Calculated properties

CaRh₂P₂ (I4/mmm), at the r2SCAN equilibrium geometry
functional: PBEsol
ρ₀λ product along a (constant mean free path approximation): 28.5 ×10⁻¹⁶ Ω m²
ρ₀λ product along c (constant mean free path approximation): 12.6 ×10⁻¹⁶ Ω m²
ratio λ/⟨σ⟩ of mean free path to direction-averaged conductivity (constant λ): 20.0 ×10⁻¹⁶ Ω m²

amorphous SiO2 with 4.1 Si-CH3 per nm², etch step (*O)2Si(CH3)2 + HCl(g) → (*O)2SiCl(CH3) + CH4(g) (HCl replacing CH3), at the Si that starts bonded to O at 1.64, O at 1.65, C at 1.84 and C at 1.85 Å, whose 1.84 Å bond breaks, 1.45 nm² cell
functional: rev-vdW-DF2//r2SCAN+rVV10
remark: r2SCAN+rVV10 missed its lab check on barriers; may include the release of crowding strain; one patch of a glass that a learned potential made; one site of one small amorphous model
reaction barrier measured from the adsorbed initial state: 1.76 eV
relative TS energy (separated reactants = 0): 1.45 eV
activation energy of the reverse reaction starting from the adsorbed products: 2.95 eV